Calculated properties

Pr3Fe2Sb6 (P2/c) was studied in r2SCAN (remark: 4f moments left out), where its net moment equals 0.00 μB per atom.
ZnMg15S16 (Im-3m) was studied in r2SCAN, where its net moment equals 0.00 μB per atom.